DFT-r2SCAN predicts that a near-interface Ga dangling bond (three N neighbours) with an extra F, Si3N4 on polar-face GaN (Si3N4/GaN interface 1, gallium-polar (0001) orientation of the GaN, 0.6 Å into the GaN) (remark: one site in one model; the defect moves or rebonds away from this site; the site was built around H, so may be tight; a lower structure may be missing; the passivant also bonds to other atoms; not checked against measurements) has a F trapping energy relative to the F interstitial 4.9 Å into GaN (positive = bound), E_F = E_C of GaN of 3.63 eV.